intermetallic Ta3Rh (No. 123) was studied in r2SCAN meta-GGA, where its ΔEf equals -0.29 eV per atom. FeIr4Zn2Ge (iron iridium zinc germanide) (No. 123) was studied in r2SCAN meta-GGA, where its ΔEf equals -0.26 eV per atom.